First-principles data

Sn₂BiSbSeS₄ (Cm) | r2SCAN | ΔE_mix vs. Cm Sn₂BiSbSe₅ and Cm Sn₂BiSbS₅ -1.796 meV atom⁻¹